DFT results

Zr5Sn3 (space group P63/mcm), (0001) surface, ending in half a plane of Zr over Zr3Sn3 by r²SCAN → tensile surface stress averaged over directions 1.8 N/m
C4TaTi3 (space group Cmmm), (110) facet, a half-occupied layer of Ti termination above 2 C by r²SCAN → tensile surface stress averaged over directions -0.9 N/m